Computed values

- CaZnIn5 in No. 123, gallium atom occupying an indium lattice site (12-fold site), 1 out of 20: PBEsol substitution energy 0.17 eV
- SnSb3 in No. 166, (0001)-oriented surface, thickness t = 11.0 Å: r2SCAN+SOC (remark: doubtful: it includes the strain energy of another functional's geometry) γ_surf 0.24 J/m²
- IrCo3Ni in Cm: GAM mean atomic volume 12.1 Å^3/atom
- Sc6ZnSnN8 in P-42m, Y substituting for Sc (site 2 of 3), 1 in 12: r2SCAN substitution energy 0.51 eV
- Mg5CdS6 in No. 12, (010)-oriented surface, thickness t = 16.6 Å: SevenNet-l3i5 (machine-learned potential) γ_surf 0.83 J/m²
- Co2AuSn4 in No. 166, (0001)-oriented surface, thickness t = 9.0 Å: PBEsol DOS near E_F (about ±0.2 eV) 0.531 states/eV per atom
- Mg2AgInSe4 in No. 8, lead atom occupying a silver lattice site, 1 out of 4: r2SCAN unit-cell parameter a 15.47 Å, lattice constant b 4.367 Å, c-axis length 7.318 Å, ⟨d_NN⟩ (dopant site, 4-fold coordination) 2.920 Å, per-atom volume change ΔV/V_0 2.707 %
- Ba2Sr3Au2O8 in No. 42: r2SCAN mean atomic volume 16.1 Å^3/atom
- Rh2NiAl in No. 123, iron atom occupying an aluminum lattice site, 1 out of 8: r2SCAN (remark: doubtful: it includes the strain energy of another functional's geometry) substitution energy 1.98 eV
- HfTiMoSi6 in P2, Ag substituting for Ti, 1 in 4: HSE06 substitution energy 4.16 eV
- Ti3Fe5RuSi3 in Imm2: r2SCAN (remark: doubtful) effective mass of electrons 2.09 m_e
- Co2B in I4/mcm, Ni substituting for Co, 1 in 16: PBEsol DOS near E_F (about ±0.4 eV) 1.042 states/eV per atom, spin polarisation of the electronic states near the Fermi level -46.60 %, net spin magnetisation per cell 13.74 Bohr magnetons, maximum local spin moment 1.020 Bohr magnetons
- Ba5SnS6 in C2/m: SCAN+rVV10 (remark: doubtful) effective mass of electrons 0.46 m_e
- ThCr2Si2-type BaRu2As2 in No. 139, (101)-oriented surface, thickness t = 3.9 Å: PET-OMat-S (machine-learned potential) γ_surf 1.16 J/m²
- PdAl2 in No. 225, silver atom occupying a palladium lattice site, 1 out of 8: HISS DOS near E_F (about ±0.4 eV) 0.320 states/eV per atom
- HfZrS2Se2 in No. 8, free-standing 2D crystal, 2 ML: sX-LDA theoretical E_g 1.04 eV
- LaTl5S4 in No. 2, neutral sulfur vacancy (next to 2 La and 4 Tl), 30-site supercell, all Δμ = 0 relative to the elemental phases: MACE-MPA-0 (machine-learned potential) formation energy E_f 2.32 eV
- Sc4AuZnGa2 in No. 166, neutral scandium vacancy (next to 3 Au, 4 Ga and 1 Zn), 32-site supercell, all Δμ = 0 relative to the elemental phases: PBEsol formation energy E_f 1.96 eV
- Ti9NbZn2 in No. 123, neutral titanium vacancy (site 2 of 4), 24 atoms/cell: r2SCAN mean outward displacement of first-shell atoms from the defect site -0.011 Å, largest host-atom relaxation distance 0.082 Å
- Ba2Pt3 in Cmce: BEEF-vdW (remark: doubtful: it includes the strain energy of another functional's geometry) formation energy -0.84 eV/atom
- Ti2Nb in I4/mmm, (001) surface, 13.1 Å film: HSE06 (remark: doubtful: it includes the strain energy of another functional's geometry) γ_surf 1.69 J/m²
- BaGaAl in No. 129, mercury atom occupying a gallium lattice site, 1 out of 8: SG4 theoretical energy of the lowest unoccupied state relative to the highest occupied state 0.000 eV
- MgCd2HgTe4 in No. 82: MACE-MPA-0+D3(BJ) (machine-learned potential) formation energy -0.40 eV/atom
- Fe6PtPdNi2 in No. 99: PBEsol elastic stiffness c13 171.3 GPa, elastic stiffness c33 265.9 GPa, elastic stiffness c44 108.2 GPa, maximum local spin moment 2.850 Bohr magnetons, Poisson's ratio ν_H in the Hill approximation 0.319